Simulation summary

crystal & space group & system & method & remark & result \\
\hline
hexagonal lanthanum oxide & P$\bar{3}$m1 & nearest-neighbor N$_\text{O}$–H$_\text{i}$ pair & hybrid DFT (HSE06) & the host may rearrange around N_O–H_i(+2) & net spin moment (charge +2) 0 μB \\
monoclinic ZrO2 & P21/c & Al on Zr's site next to Sc on Zr's site & hybrid DFT (HSE06) & - & net spin moment (charge -2) 0 μB \\
cubic yttrium oxide & - & nearest-neighbor Al$_\text{Y}$–Ca$_\text{Y}$ pair & hybrid DFT (HSE06) & - & net spin moment (charge 0) 1 μB; net spin moment (charge -1) 0 μB \\
monoclinic hafnium oxide & P2$_1$/c & nearest-neighbor Mg$_\text{Hf}$–S$_\text{O}$ pair & hybrid DFT (HSE06) & - & net spin moment (charge +2) 0 μB; net spin moment (charge 0) 0 μB; net spin moment (charge -2) 0 μB \\
alpha-alumina & R$\bar{3}$c & nearest-neighbor F$_\text{O}$–F$_\text{O}$ pair & hybrid DFT (HSE06) & - & net spin moment (charge +2) 0 μB; net spin moment (charge 0) 0 μB; net spin moment (charge -2) 0 μB \\
InGaZnO4 & P2/m & vacancy of Zn next to interstitial H, an ordered alloy & hybrid DFT (HSE06) & the host may rearrange around v_Zn–H_i(+2); a lower state of v_Zn–H_i(+2) may be missing & net spin moment (charge +2) 1 μB \\
β-gallium oxide & - & nearest-neighbor Be$_\text{Ga}$–Li$_\text{Ga}$ pair & hybrid DFT (HSE06) & - & net spin moment (charge 0) 1 μB; net spin moment (charge -1) 0 μB; net spin moment (charge -2) 1 μB; net spin moment (charge -3) 0 μB \\
HZO (HfZrO$_4$) & Pc & nearest-neighbor W$_\text{Hf}$–H$_\text{i}$ pair, an ordered alloy & hybrid DFT (HSE06) & some electrons of W_Hf–H_i(-3) may be the host's own & net spin moment (charge -3) 0 μB \\
4H-SiC & P63mc & Si on C's site next to interstitial H & hybrid DFT (HSE06) & - & net spin moment (charge +1) 0 μB; net spin moment (charge -1) 0 μB \\
hexagonal gallium nitride & - & nearest-neighbor B$_\text{Ga}$–Si$_\text{Ga}$ pair & hybrid DFT (HSE06) & - & net spin moment (charge +1) 0 μB \\
diamond cubic silicon & - & nearest-neighbor Al$_\text{Si}$–V$_\text{Si}$ pair & hybrid DFT (HSE06) & - & net spin moment (charge +1) 0 μB; net spin moment (charge 0) 1 μB; net spin moment (charge -1) 2 μB; net spin moment (charge -2) 1 μB \\
h-boron nitride & P6$_3$/mmc & Be$_\text{B}$ & hybrid DFT (HSE06) & - & net spin moment (charge 0) 1 μB; net spin moment (charge -1) 0 μB \\
low quartz (silica) & - & nearest-neighbor C$_\text{Si}$–S$_\text{O}$ pair & hybrid DFT (HSE06) & C_Si–S_O can rearrange into a lower defect & net spin moment (charge +1) 1 μB; net spin moment (charge 0) 0 μB; net spin moment (charge -1) 1 μB \\
diamond-cubic germanium & - & nearest-neighbor P$_\text{Ge}$–Si$_\text{Ge}$ pair & hybrid DFT (HSE06) & - & net spin moment (charge +1) 0 μB \\
zinc blende gallium arsenide & F$\bar{4}$3m & nearest-neighbor As$_\text{Ga}$–Be$_\text{Ga}$ pair & hybrid DFT (HSE06) & - & net spin moment (charge +1) 0 μB; net spin moment (charge 0) 1 μB; net spin moment (charge -1) 0 μB \\
hafnium silicate (HfSiO$_4$) & I4$_1$/amd & nearest-neighbor Ti$_\text{Hf}$–V$_\text{Hf}$ pair & hybrid DFT (HSE06) & Ti_Hf–v_Hf(-4) may not be converged & net spin moment (charge -4) 0 μB \\
c-indium oxide & - & nearest-neighbor Ge$_\text{In}$–H$_\text{i}$ pair & hybrid DFT (HSE06) & - & net spin moment (charge +2) 0 μB \\
rhombohedral lanthanum aluminate & R$\bar{3}$c & nearest-neighbor Hf$_\text{Al}$–V$_\text{La}$ pair & hybrid DFT (HSE06) & the host may rearrange around Hf_Al–v_La(+2); a lower state of Hf_Al–v_La(+2) may be missing & net spin moment (charge +2) 2 μB \\
beta-silicon nitride & - & nearest-neighbor O$_\text{i}$–O$_\text{i}$ pair & hybrid DFT (HSE06) & O_i–O_i(-4) may not be converged; O_i–O_i can rearrange into a lower defect & net spin moment (charge -4) 0 μB \\
wurtzite AlN & P63mc & S on N's site next to a vacancy of Al & hybrid DFT (HSE06) & S_N–v_Al can rearrange into a lower defect; another spin is within 0.1 eV & net spin moment (charge +1) 3 μB \\